With r2SCAN ΔSCF on r2SCAN+rVV10 geometries, we obtain for a C atom (in C11H19O2; bonded to O and 2 C; one of 2 alike) of reacted 2,2,6,6-tetramethyl-3,5-heptanedione (enol) (split into C11H19O2 (on Zr) and H (on O)) on hydroxyl-covered monoclinic ZrO2(-111) with a bridging OH density of 4.5 × 10¹⁴ cm⁻² (coverage 0.56 per nm²) (remark: its lab check passed, but had no case like this; other products may be lower; less sure, as electrons probably drifted into a level that the hole pulls down) a core-level C 1s binding energy (from the vacuum level of the adsorbate-free surface, calibrated to one measured line) of 291.49 eV. With transition-state theory on HSE06-D3(BJ)//r2SCAN+rVV10, we obtain for the etch step *Ta + *OH + HF(g) + HF(g) → *Ta-F + HF(g) + H2O(g) (HF turning OH into H2O, with a second HF as the proton's relay) on a-Ta2O5 with 4.7 surface OH sites per nm² (at a site with one Ta that starts bonded to O at 1.88, O at 1.89, O at 1.90, O at 1.91 and O at 2.05 Å, 1.27 nm² cell) (remark: not checked against measurements; a barrierless path may exist; a higher saddle may lie on the way; a lower path may exist; one patch of a glass that a learned potential made; the products lie above the transition state; the surface is metastable, as it has a lower form) a log10 of the rate constant of crossing the barrier in s⁻¹ (from the adsorbed state, 25 °C) of 2.8, a log10 of the rate constant of crossing the barrier in s⁻¹ (from the adsorbed state, 250 °C) of 7.2 and a log10 of the rate constant of crossing the barrier in s⁻¹ (from the adsorbed state, 600 °C) of 9.6. Calculations on Pd substituting for Zn in wurtzite zinc oxide (charge +1, 3 unpaired electrons, no free-carrier scattering, 1e20 defects/cm³, averaged over directions) with PBEsol (partly with r2SCAN force constants) + T-matrix and Boltzmann transport (remark: the same calculation in r2SCAN missed its lab check on dopants that give free carriers; the defect's scattering is probably a little low; leaves out scattering by the defect's spin or reorientation) yield a reduction of the lattice thermal conductivity at 300 K of 35 % and an added thermal resistivity at 300 K of 12 m K/kW. With DFT (r2SCAN), we obtain for the Ge-Mg pair (Ge_Si–Mg_Si) in 4H-silicon carbide (on the hexagonal site of Si and the quasi-cubic site of Si, net spin 1 μB at charge -1 and 0 μB at charge -2) (remark: the pair isn't bound at some charges; such energies were too low in their lab check) a vertical emission energy if radiative (electron capture at charge -1) of 1.36 eV, a vertical photoionization energy (electron release from charge -2) of 1.90 eV, a vertical emission energy if radiative (hole capture at charge -2) of 0.71 eV and a vertical photoionization energy (hole release from charge -1) of 1.24 eV. Calculations on the etch step F2(g) → F (on 1 S) + F (on 1 Zn) (F2 breaking its F-F bond) on bare zinc-blende ZnS(110) (1.22 nm² cell) with r2SCAN+rVV10 yield a zero-point correction to the reaction energy (from the separated reactants to the product) of 0.03 eV. Calculations on a bilayer of MoSiGeN4 (N-Ge-N-Mo-N-Si-N from the bottom) on MoSiGeN4 (N-Si-N-Mo-N-Ge-N from the bottom) sliding from AbBcBbA BcCaCcB to AbBcBbA CaAbAaC stacking (sites lettered from the bottom, anions in capitals) with rev-vdW-DF2 (remark: the same calculation in r2SCAN+rVV10 missed its lab check) yield a width of a shear domain wall (Frenkel-Kontorova model) of 7.00 nm. Calculations on an In atom (neighbours O at 2.07, 2.18, 2.18, 2.20 and 2.32 Å; H at 2.00 Å; nearest metal In at 3.06 Å; 2.0 Å from the defect) at an O vacancy holding one H (charge 0; as H on metal; the missing O was bonded to 3 In; nearest metals In at 1.8 Å, In at 2.3 Å, In at 2.3 Å, Zn at 3.1 Å and In at 3.5 Å) in amorphous indium zinc oxide with an atomic In:Zn ratio of 2:1 with LAK on r2SCAN geometries (remark: a learned potential made the glass; it may ionize in a larger cell; this form is never the stable one in HSE06) yield a net s spin on the atom (in its PAW sphere) of 0.011 electrons, a net p spin on the atom (in its PAW sphere) of 0.015 electrons and a net d spin on the atom (in its PAW sphere) of 0.009 electrons. With hybrid DFT (HSE06), we obtain for Ga on Si's site near the interface of amorphous SiO2 on amorphous InGaZnO4 (0.1 Å into the amorphous SiO2 from interface 1, at a site bonded to 4 O) (remark: one site in one model; involves a charge at which the stack's own anions bond to each other; not converged with the cell's size; this method missed its lab check) an effective correlation energy U (charge 0) of 0.91 eV. Calculations on Pca2₁ ZrO2 with 6.25% La on cation sites and 3.12% F on anion sites (stress-free, one quasi-random Zr30La2O62F2 cell, uniform polarization reversal with the polar and spacer layers swapping roles) with DFT (LDA) (remark: not checked against measurements) yield a switching barrier of 44.8 meV per formula unit, an energy of the reversed state relative to the start, with the dopants left in place of 32.3 meV per formula unit and a spontaneous polarization (half the charge switched along c) of 50.5 μC/cm². With DFT (r2SCAN), we obtain for an O atom (bonded to 2 In and 2 Zn at 1.94 to 2.20 Å) in amorphous indium gallium zinc oxide with an atomic ratio of In:Ga:Zn = 1:1:4 (defect-free, quenched sample 5) (remark: such values missed their lab check; a learned potential made the glass) a quadrupole coupling C_Q of ¹⁷O of 3.37 MHz and a field-gradient asymmetry η of 0.54. Calculations on the Al-Be pair (Al_B–Be_B) in h-boron nitride (at the measured lattice, charge -1, atom: N with 2 B at 1.44 to 1.67 Å, 1 Be at 1.62 Å and 1 Al at 1.77 Å, part of the defect) with HSE06 ΔSCF on r2SCAN geometries (remark: such values missed their lab check) yield a core-level N 1s binding-energy shift (relative to the perfect crystal) of -1.90 eV. With DFT-PBEsol, we obtain for anatase-phase TiO2 with 1 Ti replaced by Lu and 1 O replaced by F in a cell of 16 formula units (lowest arrangement found, stress-free, space group Pm, the ideal anatase cell's axes a ≤ b, single domain at 0 K and fixed strain) (remark: the same calculation in r2SCAN+rVV10 missed its lab check; functionals disagree on whether it's polar; the cell is polar, so this may be a frozen ferroelectric's response) a mean static permittivity of 55.6, a static permittivity along a of 55.2, a static permittivity along b of 83.9 and a static permittivity along c of 27.7. Calculations on ZnTe (zinc telluride) (F-43m) (in tension along [100], other stresses relaxed) with DFT (r2SCAN) (remark: past the first instability in r2SCAN) yield a lowest phonon frequency (over a small supercell's wavevectors without the translations, negative if imaginary, at 30% tensile strain) of -1.42 THz, a lowest phonon frequency (over a small supercell's wavevectors without the translations, negative if imaginary, at 32.5% tensile strain) of -2.22 THz and a lowest phonon frequency (over a small supercell's wavevectors without the translations, negative if imaginary, at 37.5% tensile strain) of -3.31 THz. With RPBE//rev-vdW-DF2, we obtain for cleavage of SiH2I2* into SiH2I* + I* on a tetragonal MoSi2(112) slab terminated by Si and pre-covered by 9.7 CO per nm² (1.24 nm² cell) (remark: the layer has a lower arrangement that the search missed; the barrier may be too high, as the path starts above the reactants' lowest state; the surface itself rearranges; counts from the reactant's rearranged layer; the top may be too high, as its layer is in a higher form than the reactant's; may include a further rebuilding of the surface; it binds differently on the clean surface) an energy of the transition state less that on the clean surface, both relative to the gas of 2.51 eV. With ωB97M-V//r2SCAN+rVV10, we obtain for the reaction O-H* + WF6 → O-WF5* + HF (first ligand exchange) on hydroxylated bixbyite In2O3(111) with 3.4 bridging OH/nm² (1.78 nm² cell) (remark: not checked against measurements; other bonds change too) an adsorption energy before reaction (negative if bound) of -2.35 eV, a reaction energy (from the separated reactants to the separated products) of -1.14 eV, a reaction energy (from the separated reactants to the adsorbed products, before desorption) of -2.06 eV and a desorption energy of the gaseous product of 0.93 eV. Calculations on the reaction OH(surface) + 1/2 Cl2(g) → Cl(surface) + 1/2 O2(g) + 1/2 H2(g) on structurally rearranged OH-functionalized amorphous Al2O3 surface following OH-to-Cl ligand exchange at 3.6 nm⁻² (1.11 nm² cell) with RPBE//r2SCAN+rVV10 (remark: not checked against measurements; a rebuilt layer, which a real surface needn't reach; one patch of a glass that a learned potential made) yield a mean reaction energy (from zero up to this coverage) of 1.29 eV.